First-principles data

| Formula | Space group | Case | Functional | Remark | Result | measured |
|---|---|---|---|---|---|---|
| W3MoSe6Te2 | Pmm2, No. 25 | substitutional I impurity at the Te site (I(Te)), 1 of 4 replaced | optB88-vdW | - | ΔE_sub 0.75 eV | - |
| palladium selenide (Pd2Se3) | Cmcm, No. 63 | 2D sheet, 3L | rVV10 | - | cleavage energy E_cl 0.44 J/m² | - |
| Sc4Co2Cu | R-3m | - | r²SCAN+rVV10 | - | formation energy from the elements -0.17 eV atom⁻¹ | - |
| Na3Sr2CaSb2Bi | Amm2 | neutral Na vacancy (site 2 of 2), 36-atom cell, from the pure elements | LDA | doubtful: it includes the strain energy of another functional's geometry | E_form 1.63 eV | - |
| niobium platinum silicide (NbPtSi) | Pnma, No. 62 | (1 1 0) facet, 8.2 Å slab | HSE06 | doubtful: it includes the strain energy of another functional's geometry | surface energy γ 2.45 J/m² | - |
| In6P3As2Sb | P1, No. 1 | - | r2SCAN | - | lattice parameter a 6.079 angstrom; cell length b 7.448 angstrom; c-axis length 8.597 angstrom | - |
| In2S2Se | - | neutral Se vacancy in a sheet, 35-atom cell, from the pure elements | HSE06 | doubtful: it includes the strain energy of another functional's geometry | E_form 1.80 eV | - |
| sodium iridium sulfide (NaIrS2) | R-3m, No. 166 | substitutional As impurity at the S site (As(S)), 1 of 26 replaced | r²SCANh | - | total spin moment m_s of the cell 1 μB; largest on-site spin moment 0.190 μB | - |
| LaPd4Al | Cmmm | - | HSE06 | - | DOS within ~0.4 eV of E_F 0.281 states/eV per atom | - |
| manganese telluride (MnTe) | I-4m2, No. 119 | - | HSE06 | - | theoretical largest energy gap near the Fermi level 2.940 eV; theoretical occupied-unoccupied gap 2.940 eV; largest on-site spin moment 4.617 μB | MnTe (NiAs type, P63/mmc): ordered moment = 5 μB (for Mn); MnTe (hexagonal, P63/mmc): optical gap = 1.25 eV (300 K, optical absorption and reflection) |
| Ti-W-Ru compound Ti4WRu3 | P4/mmm, No. 123 | (1 1 0) facet, 4.3 Å slab | r²SCAN+rVV10 | - | theoretical band gap E_g 0.00 eV | - |
| yttrium sulfide (Y5S6) | C2/m, No. 12 | neutral Y monovacancy (V(Y)) (site 2 of 3), S-rich case, periodic cell with 33 atoms | PET-MAD-S 1.6 (machine-learned potential) | - | E_form -3.05 eV | - |